Computed values

* In2SiS3 in P-1: r2SCAN+rVV10 mean atomic volume 25.0 Å^3/atom
* La12YAl3 in P4/mmm: r²SCAN (remark: metallic, and in good metals electrons carry most of the heat) bulk/shear modulus ratio 1.75, longitudinal wave speed c$_L$ 3.24 km s⁻¹, speed of sound (transverse waves) 1.84 km s⁻¹, average sound speed v$_{avg}$ 2.05 km s⁻¹, Debye temperature T$_D$ 192 K, κ$_L$,min 0.38 W/(m·K)
* Na2Mn2TiTe6 in C2/m: r2SCAN+rVV10 saturation magnetisation μ_0M_s 0.30 T, P(E$_F$) 82 %
* LiBS$_3$ in Pnma, No. 62: r2SCAN with spin–orbit coupling magnitude of the valence-band spin splitting 0.00 meV, spin-splitting parameter α of the valence band 0.00 eV Å, CB spin splitting 0.00 meV, k-linear conduction-band spin-splitting coefficient 0.00 eV Å
* RuB in P6$_3$/mmc, No. 194: r²SCAN imaginary dielectric function ε$_2$ (interband only) at 3 eV 17, imaginary dielectric function ε$_2$ (interband only) at 5 eV 12
* LaTcSiN in P4/nmm: r²SCAN average atomic basin volume of lanthanum from Bader analysis 20.2 Å^3, average atomic basin volume of technetium from Bader analysis 18.0 Å^3, average atomic basin volume of silicon from Bader analysis 12.2 Å^3, average atomic basin volume of nitrogen from Bader analysis 16.6 Å^3
* PdPt$_2$Ga$_2$ in R-3m, No. 166: r²SCAN ρλ along the worst axis 21.8 ×10⁻¹⁶ Ω m²
* Mg3In4Ga in I4/mmm: r²SCAN modulus of rigidity 12.6 GPa, Young's modulus 34.6 GPa, Poisson ratio 0.38, volumetric mass density 5.54 g cm⁻³, bulk modulus B 46.9 GPa, universal anisotropy 0.38
* Ca$_2$La$_3$Ru in Immm, No. 71: r²SCAN absolute value of the nuclear quadrupole coupling constant of ruthenium 14.6 MHz, highest nuclear quadrupole resonance frequency of ruthenium 4.37 MHz
* Ca$_3$CuZn$_3$ in C2/m, No. 12: r²SCAN elastic modulus c$_{11}$ 56.8 GPa, elastic modulus c$_{12}$ 34.2 GPa, elastic modulus c$_{13}$ 29.4 GPa, elastic modulus c$_{22}$ 56.2 GPa, elastic modulus c$_{23}$ 37.7 GPa, elastic modulus c$_{33}$ 64.9 GPa
* Rb2CrBr4Cl2 in Cmme: r2SCAN+U+rVV10 energy above the ground-state hull 66 meV per atom, volumetric mass density 3.95 g cm⁻³
* Rh$_2$AuGa in P4/mmm, No. 123: r²SCAN density of states at the Fermi level with spin-orbit coupling 0.73 per eV per atom
* C$_8$H$_{12}$Cl$_2$N$_6$O$_4$ in C2/c, No. 15: r2SCAN+rVV10 m*$_{DOS}$ (electrons) 10 mₑ, 300 K effective density of conduction-band states N$_C$ 8.1e+20 cm^-3, energy separation between the two lowest conduction bands 0.00 eV, m$_h$ 5.6 mₑ, density-of-states mass m$_d$* for holes 8.7 mₑ, VB effective density of states at 300 K 6.5e+20 cm^-3
* Ca$_3$Ag$_2$In in P4/mmm, No. 123: r²SCAN Ca 3d partial density of states at the Fermi level per eV per Ca atom 0.57, Ag 4d partial density of states at the Fermi level per eV per Ag atom 0.027, In 5s partial density of states at the Fermi level per eV per In atom 0.043, In 5p partial density of states at the Fermi level per eV per In atom 0.54
* K$_3$LiNiO$_4$ in C2/c, No. 15: r2SCAN+U saturation magnetisation μ_0M_s 0.17 T
* CaNi5Si3 in Cmcm: r²SCAN width of the hyperbolic region 0.00 eV, absorptive part ε$_2$ of the interband dielectric function averaged from 800 to 2500 nm 39
* Ba2ZnGe2 in C2/m: r²SCAN DOS(E$_F$) 0.43 per eV per atom
* CaMgGe2O6 in C2/c: r²SCAN compression modulus 106 GPa
* BaVF6 in C2/m: r2SCAN+U energy above the ground-state hull 0.0 meV per atom, volumetric mass density 4.46 g cm⁻³
* BaInAmO4 in P21/c: r²SCAN ΔE$_f$ -2.63 eV/atom
* Rb$_5$ErHfMo$_6$O$_{24}$ in R-3c, No. 167: r²SCAN n(Mo 4d) per atom summed over filled states 3.4, occupied Mo 4d band centre relative to the VBM -3.37 eV, n(O 2p) per atom summed over filled states 4.8, occupied O 2p band centre relative to the VBM -1.72 eV
* Ti2O(PO4)2·2H2O in P-1: r2SCAN with spin–orbit coupling magnitude of the valence-band spin splitting 0.00 meV, spin-splitting parameter α of the valence band 0.00 eV Å, CB spin splitting 0.00 meV, k-linear conduction-band spin-splitting coefficient 0.00 eV Å
* CdAs2O6 in P-31m: r2SCAN shifted to the HSE06 gap ordinary refractive index at 589 nm 1.94, real part of the refractive index for E ∥ c at 589 nm 1.89
* YNi$_2$Zn$_{10}$ in Cmcm, No. 63: r²SCAN avg. Bader charge (Y) 1.66 e, avg. Bader charge (Ni) -0.50 e, avg. Bader charge (Zn) -0.07 e